Simulation summary

crystal, symmetry, method, remark, net moment [μB/atom]
CsSrBi, P4/nmm, r²SCAN+rVV10, -, 0.00
BPN2, #31, HSE06 hybrid DFT, -, 0.00
SrCuSi3, #107, r2SCAN meta-GGA, -, 0.00
Ir2As, #225, r2SCAN meta-GGA, -, 0.00
NaSn2, #191, r2SCAN meta-GGA, -, 0.00
Cu2Mg2Se3, #166, HSE06+D3, -, 0.00
CaMg4GeSi2, #123, r2SCAN meta-GGA, -, 0.00
HfTa2C2, #166, r2SCAN meta-GGA, -, 0.00
TiMo2Ga, #225, DFT-LDA, -, 0.00
Cs5Au2Cl3, #10, r²SCAN+rVV10, -, 0.00
Ca3P2, #164, r2SCAN meta-GGA, -, 0.00
Na3TbTl4, #119, r2SCAN meta-GGA, 4f moments left out, 0.00